DFT results

Crystal; Case; Method; Remark; ΔE_B(In 3d) with respect to the pristine-film In average [eV]
a-In-Zn-O (cation ratio In:Zn = 5:1); "In atom (neighbours O at 2.04, 2.11, 2.23 and 2.25 Å; H at 1.89 Å; nearest metal In at 3.08 Å; 1.89 Å from the defect) at interstitial H (charge -1; as H on metal; nearest metals In at 1.9 Å, In at 2.0 Å, In at 2.9 Å, Zn at 3.1 Å and Zn at 3.4 Å)"; LAK ΔSCF on r2SCAN geometries; "not checked against measurements; a learned potential made the glass; usually not the lowest form at this charge; without the cell's charged background, about 0.2 eV higher per unit of positive charge"; 0.11